Calculated properties

HSE predicts that a C$_{\mathrm{i}}$ center in alpha-quartz O$_2$Si [P3$_2$21, No. 154] (lowest formation energy configuration for each q) (remark: not checked against measurements) has a relaxation volume (charge 0) of 19.4 Å³, a slope of the formation energy with tensile biaxial strain in the (001) plane (charge 0) of -74 meV/%, a slope of the formation energy with tensile strain under uniaxial stress along [100] (charge 0, minimum over orientations) of -62 meV/% and a slope of the formation energy with tensile strain under uniaxial stress along [100] (charge 0, maximum over orientations) of -17 meV/%.
r²SCAN gives a H$_{\mathrm{i}}$ center in cubic V [Im$\bar{3}$m, No. 229] (lowest-energy site, H coordinated by 4 V) (remark: run without spin, though r2SCAN would give the crystal moments; rough, from a coarse k-mesh) a relaxation volume of 2.6 Å³.
DD-r2SCAN predicts that the Sn$_{\mathrm{Hf}}$–V$_{\mathrm{O}}$ complex in m-HfO$_2$ (lowest formation energy configuration for each q) (remark: not checked against measurements) has a relaxation volume (charge -1, Fermi level at the valence band top) of 6.1 Å³ and a relaxation volume (charge -1, Fermi level at the conduction band bottom) of 4.9 Å³.
r²SCAN gives a Co$_{\mathrm{i}}$ center in diamond cubic Si (lowest formation energy configuration for each q) a relaxation volume (charge +1, Fermi level at the valence band top) of 2.8 Å³, a relaxation volume (charge +1, Fermi level at the conduction band bottom) of 0.0 Å³, a slope of the formation energy with tensile biaxial strain in the (001) plane (charge +1, Fermi level at the valence band top) of -22 meV/% and a slope of the formation energy with tensile strain under uniaxial stress along [110] (charge +1, Fermi level at the valence band top) of -10 meV/%.
r²SCAN predicts that a Si$_{\mathrm{Co}}$ center in cubic CoSi [P2$_1$3, No. 198] has a relaxation volume (216-site supercell) of 5.3 Å³, a distance from the defect atom to the nearest Si atom of 2.43 Å and a Bader charge of the Si defect atom of 0.26 e.
DD-r2SCAN gives a Ge$_{\mathrm{Hf}}$ center in hafnon (HfO$_4$Si) (lowest formation energy configuration for each q) (remark: not checked against measurements) a relaxation volume (charge 0) of -9.0 Å³, a slope of the formation energy with tensile biaxial strain in the (001) plane (charge 0) of 348 meV/%, a slope of the formation energy with tensile strain under uniaxial stress along [100] (charge 0, minimum over orientations) of 143 meV/% and a slope of the formation energy with tensile strain under uniaxial stress along [100] (charge 0, maximum over orientations) of 187 meV/%.
DD-r2SCAN predicts that a substitutional manganese impurity in cubic diamond (C) (lowest-energy configuration for each charge state) has a relaxation volume (charge +1, Fermi level at the valence band top) of 8.9 Å³, a relaxation volume (charge +1, Fermi level at the conduction band bottom) of 9.8 Å³, a slope of the formation energy with tensile biaxial strain in the (001) plane (charge +1, Fermi level at the valence band top) of -467 meV/% and a slope of the formation energy with tensile strain under uniaxial stress along [110] (charge +1, Fermi level at the valence band top) of -231 meV/%.
r²SCAN predicts that a Hf$_{\mathrm{Ge}}$ center in diamond-cubic Ge [Fd$\bar{3}$m, No. 227] (lowest formation energy configuration for each q) has a relaxation volume (charge 0) of 14.9 Å³, a slope of the formation energy with tensile biaxial strain in the (001) plane (charge 0) of -87 meV/% and a slope of the formation energy with tensile strain under uniaxial stress along [110] (charge 0) of -42 meV/%.
r²SCAN predicts that the C$_{\mathrm{O}}$–V$_{\mathrm{O}}$ complex in monoclinic HfO$_4$Zr [Pc, No. 7] (alloy with ordered site occupancies, energetically preferred defect structure taken separately for each charge) (remark: not checked against measurements) has a relaxation volume (charge 0) of 4.1 Å³, a slope of the formation energy with tensile biaxial strain in the (001) plane (charge 0) of 15 meV/% and a slope of the formation energy with tensile strain under uniaxial stress along [100] (charge 0) of 94 meV/%.
HSE predicts that the H$_{\mathrm{i}}$–H$_{\mathrm{i}}$ complex in zincblende GaSb (lowest formation energy configuration for each q) (remark: not checked against measurements) has a relaxation volume (charge 0) of 6.7 Å³, a slope of the formation energy with tensile biaxial strain in the (001) plane (charge 0) of -26 meV/% and a slope of the formation energy with tensile strain under uniaxial stress along [110] (charge 0) of -13 meV/%.
r²SCAN predicts that an Al$_{\mathrm{Ir}}$ center in cubic AlIr [Pm$\bar{3}$m, No. 221] has a relaxation volume (108-site supercell) of 2.6 Å³ and a Bader charge of the antisite Al atom of 1.60 e.
HSE gives a Cl$_{\mathrm{i}}$ center in wurtzite BeO (in the most stable geometry along its diffusion pathway) (remark: a rival form or path lies close; not checked against measurements) a relaxation volume (charge -1, Fermi level at the valence band top) of 27.6 Å³ and a relaxation volume (charge -1, Fermi level at the conduction band bottom) of 19.6 Å³.
r²SCAN predicts that interstitial C in Mo5Si3 [I4/mcm] has a relaxation volume (192-site supercell) of 6.7 Å³, a distance from the defect atom to the nearest Si atom of 1.88 Å and a Bader charge of the C defect atom of -2.32 e.
HSE gives Ta on Al's site in wurtzite AlN [P63mc] (in its lowest form at each charge) (remark: not checked against measurements) a relaxation volume (charge 0) of 7.0 Å³, a slope of the formation energy with tensile biaxial strain in the (001) plane (charge 0) of -231 meV/% and a slope of the formation energy with tensile strain under uniaxial stress along [100] (charge 0) of -82 meV/%.
HSE predicts that a Mn$_{\mathrm{Al}}$ center in α-Al$_2$O$_3$ (lowest formation energy configuration for each q) (remark: not checked against measurements) has a relaxation volume (charge +1, Fermi level at the valence band top) of 1.3 Å³ and a relaxation volume (charge +1, Fermi level at the conduction band bottom) of 9.5 Å³.
r²SCAN predicts that the B$_{\mathrm{Si}}$–H$_{\mathrm{i}}$ complex in 4H-CSi (lowest formation energy configuration for each q) (remark: not checked against measurements) has a relaxation volume (charge 0) of -1.3 Å³, a slope of the formation energy with tensile biaxial strain in the (001) plane (charge 0) of 177 meV/% and a slope of the formation energy with tensile strain under uniaxial stress along [100] (charge 0) of 71 meV/%.
RPBE predicts that a Cu$_{\mathrm{Ni}}$ center in CaF2-type NiSi$_2$ (remark: not checked against measurements) has a relaxation volume of 5.5 Å³, a slope of the formation energy with tensile biaxial strain in the (001) plane of -28 meV/% and a slope of the formation energy with tensile strain under uniaxial stress along [100] of -8 meV/%.
HSE gives the Al$_{\mathrm{Si}}$–H$_{\mathrm{i}}$ complex in β-N$_4$Si$_3$ (lowest formation energy configuration for each q) (remark: the pair may not be bound; not checked against measurements) a relaxation volume (charge -2, Fermi level at the valence band top) of 9.0 Å³, a relaxation volume (charge -2, Fermi level at the conduction band bottom) of 4.6 Å³, a slope of the formation energy with tensile biaxial strain in the (001) plane (charge -2, Fermi level at the valence band top) of -254 meV/%, a slope of the formation energy with tensile strain under uniaxial stress along [100] (charge -2, Fermi level at the valence band top, minimum over orientations) of -127 meV/% and a slope of the formation energy with tensile strain under uniaxial stress along [100] (charge -2, Fermi level at the valence band top, maximum over orientations) of -31 meV/%.
r²SCAN predicts that a V$_{\mathrm{Al}}$ center in orthorhombic Al$_3$Ni [Pnma, No. 62] (.m. site of multiplicity 4) has a relaxation volume (128-site supercell) of -1.5 Å³.
r²SCAN predicts that a S$_{\mathrm{W}}$ center in cubic W [Im$\bar{3}$m, No. 229] has a relaxation volume (216-site supercell) of -1.0 Å³, a distance from the defect atom to the nearest W atom of 2.48 Å, a displacement of the S defect atom from the center of its site of 0.48 Å and a Bader charge of the S defect atom of -0.99 e.
DD-r2SCAN gives the H$_{\mathrm{i}}$–O$_{\mathrm{i}}$ complex in beta-Ga$_2$O$_3$ [C2/m, No. 12] (lowest formation energy configuration for each q) (remark: not checked against measurements) a relaxation volume (charge +1, Fermi level at the valence band top) of 10.5 Å³, a relaxation volume (charge +1, Fermi level at the conduction band bottom) of 17.7 Å³, a slope of the formation energy with tensile biaxial strain in the (001) plane (charge +1, Fermi level at the valence band top) of -187 meV/% and a slope of the formation energy with tensile strain under uniaxial stress along [100] (charge +1, Fermi level at the valence band top) of -19 meV/%.
r²SCAN predicts that an In$_{\mathrm{Ga}}$ center in wurtzite GaN (lowest formation energy configuration for each q) (remark: not checked against measurements) has a relaxation volume (charge 0) of 7.5 Å³, a slope of the formation energy with tensile biaxial strain in the (001) plane (charge 0) of -144 meV/% and a slope of the formation energy with tensile strain under uniaxial stress along [100] (charge 0) of -49 meV/%.
HSE predicts that the V$_{\mathrm{Si}}$–H$_{\mathrm{i}}$ complex in sinoite (N$_2$OSi$_2$) (lowest formation energy configuration for each q) (remark: not checked against measurements) has a relaxation volume (charge -2, Fermi level at the valence band top) of 7.4 Å³ and a relaxation volume (charge -2, Fermi level at the conduction band bottom) of -11.2 Å³.
DD-r2SCAN predicts that the V$_{\mathrm{Al}}$–V$_{\mathrm{As}}$ complex in zincblende AlAs (lowest formation energy configuration for each q) (remark: not checked against measurements) has a relaxation volume (charge +1, Fermi level at the valence band top) of 3.4 Å³, a relaxation volume (charge +1, Fermi level at the conduction band bottom) of 0.5 Å³, a slope of the formation energy with tensile biaxial strain in the (001) plane (charge +1, Fermi level at the valence band top, minimum over orientations) of -53 meV/%, a slope of the formation energy with tensile biaxial strain in the (001) plane (charge +1, Fermi level at the valence band top, maximum over orientations) of 0 meV/%, a slope of the formation energy with tensile strain under uniaxial stress along [110] (charge +1, Fermi level at the valence band top, minimum over orientations) of -49 meV/% and a slope of the formation energy with tensile strain under uniaxial stress along [110] (charge +1, Fermi level at the valence band top, maximum over orientations) of 6 meV/%.
r²SCAN predicts that a Sc$_{\mathrm{Ti}}$ center in α-Ti (remark: the same calculation in PBEsol missed its lab check) has a relaxation volume of 5.6 Å³, a slope of the formation energy with tensile biaxial strain in the (001) plane of -64 meV/% and a slope of the formation energy with tensile strain under uniaxial stress along [100] of -20 meV/%.
r²SCAN predicts that Cl trapped at a vacancy of C in cubic CTa [Fm$\bar{3}$m, No. 225] (Cl with 6 Ta and 12 C neighbors) (remark: rough, from a coarse k-mesh) has a relaxation volume of 11.8 Å³.
r²SCAN predicts that Zr diffusion via vacancies in hexagonal B$_2$Zr [P6/mmm, No. 191] (host-atom diffusion) has a relaxation volume (in the lowest state) of -3.6 Å³ and a relaxation volume (at the transition state) of 2.3 Å³.
HSE gives interstitial H next to interstitial H in monoclinic ZrO2 [P21/c] (in its lowest form at each charge) (remark: the pair may not be bound; not checked against measurements) a relaxation volume (charge +2, Fermi level at the valence band top) of 2.2 Å³, a relaxation volume (charge +2, Fermi level at the conduction band bottom) of 1.1 Å³, a slope of the formation energy with tensile biaxial strain in the (001) plane (charge +2, Fermi level at the valence band top) of -54 meV/% and a slope of the formation energy with tensile strain under uniaxial stress along [100] (charge +2, Fermi level at the valence band top) of 43 meV/%.
r²SCAN gives H trapped at a vacancy of Ni in NiSi [Pnma] (H next to 1 Ni and 1 Si) (remark: rough, from a coarse k-mesh) a relaxation volume of -1.4 Å³.
r²SCAN gives C on O's site next to a vacancy of O in hexagonal La2O3 [P-3m1] (in the lowest form on its migration path) (remark: a rival form or path lies close; not checked against measurements) a relaxation volume (charge 0) of 9.4 Å³.
GGA-PBEsol gives a Re$_{\mathrm{Ti}}$ center in C54-Si$_2$Ti (remark: not checked against measurements) a relaxation volume of -5.2 Å³, a slope of the formation energy with tensile biaxial strain in the (001) plane of 82 meV/% and a slope of the formation energy with tensile strain under uniaxial stress along [100] of 38 meV/%.
r²SCAN gives a Sb$_{\mathrm{Al}}$ center in cubic Al$_3$Sc [Pm$\bar{3}$m, No. 221] a relaxation volume (216-site supercell) of 8.3 Å³, a distance from the defect atom to the nearest Sc atom of 2.89 Å and a Bader charge of the Sb defect atom of -1.58 e.